Computed values

[r2SCAN meta-GGA] Sr2CrN3 in Cmcm: elastic stiffness constant C11 = 159 GPa, elastic stiffness constant C12 = 78.6 GPa, elastic stiffness constant C13 = 55.5 GPa, elastic stiffness constant C22 = 155 GPa, elastic stiffness constant C23 = 51.7 GPa, elastic stiffness constant C33 = 197 GPa
[r2SCAN meta-GGA] LaCu3Si2 in C2/m: elastic stiffness constant C11 = 175 GPa, elastic stiffness constant C12 = 63.9 GPa, elastic stiffness constant C13 = 102 GPa, elastic stiffness constant C22 = 189 GPa, elastic stiffness constant C23 = 78.4 GPa, elastic stiffness constant C33 = 166 GPa
[r2SCAN meta-GGA] Ir2Tb3Ge3 in Cmcm, no. 63: elastic stiffness constant C11 = 212 GPa, elastic stiffness constant C12 = 77.1 GPa, elastic stiffness constant C13 = 90.1 GPa, elastic stiffness constant C22 = 183 GPa, elastic stiffness constant C23 = 70.3 GPa, elastic stiffness constant C33 = 179 GPa
[r2SCAN meta-GGA] AgLa2Si2 in C2/m, no. 12: elastic stiffness constant C44 = 49.6 GPa, elastic stiffness constant C55 = 36.9 GPa, elastic stiffness constant C66 = 42.6 GPa, elastic stiffness constant C15 = -9.6 GPa, elastic stiffness constant C25 = -0.9 GPa, elastic stiffness constant C35 = -15.7 GPa
[r2SCAN meta-GGA] Y5ZrZn6 in Cmmm: elastic stiffness constant C11 = 132 GPa, elastic stiffness constant C12 = 28.9 GPa, elastic stiffness constant C13 = 51.2 GPa, elastic stiffness constant C22 = 128 GPa, elastic stiffness constant C23 = 57.1 GPa, elastic stiffness constant C33 = 104 GPa
[r2SCAN+rVV10] ZrSe2S in P21/m, no. 11: elastic stiffness constant C11 = 89.9 GPa, elastic stiffness constant C12 = 21.9 GPa, elastic stiffness constant C13 = 12.5 GPa, elastic stiffness constant C22 = 134 GPa, elastic stiffness constant C23 = 15.0 GPa, elastic stiffness constant C33 = 45.8 GPa
[r2SCAN meta-GGA] ordered Sr0.5Ca0.5N2 in C2, no. 5: elastic stiffness constant C44 = 49.3 GPa, elastic stiffness constant C55 = 41.2 GPa, elastic stiffness constant C66 = 32.5 GPa, elastic stiffness constant C15 = -22.2 GPa, elastic stiffness constant C25 = 13.2 GPa, elastic stiffness constant C35 = -1.9 GPa
[r2SCAN meta-GGA] RhNi2La2 in Immm, no. 71 (remark: elastically unstable): elastic stiffness constant C44 = -0.8 GPa, elastic stiffness constant C55 = 6.5 GPa, elastic stiffness constant C66 = 42.3 GPa